Calculated properties

GGA-PBE predicts that GeCSi6 (R3, rhombohedral) (remark: doubtful: the reference from which the result counts may be unsound) has an excess enthalpy over a mechanical mixture of R-3 GeSi3 and R-3 CSi3 of 133.6 meV atom⁻¹.